Crystal	Symmetry	System	Method	Remark	Result
SrPb2Te2Se	C2	-	GLLB-SC	-	computed bandgap 2.12 eV
(11-20)-oriented trigonal Rb2LiRhBr6 surface	P-3m1	d_slab = 14.5 Å	DFT-PBEsol	-	γ_surf 0.15 J/m2
Mn2GeI6	P-31m	neutral Cu interstitial, 27-atom cell, from the pure elements	rVV10	not the ground state	E_form 1.65 eV
cubic PdAl	P213	Sn substitutional on Al, substituted fraction x = 1/16	DFT-PBEsol	-	mean density of states in a window of roughly ±0.4 eV centred on EF 0.219 states/eV per atom